Calculated properties

- GaB3N2P2 (space group Pmm2), at 8 GPa: optB86b-vdW computed smallest valence-to-conduction band gap at the same k-point 0.757 eV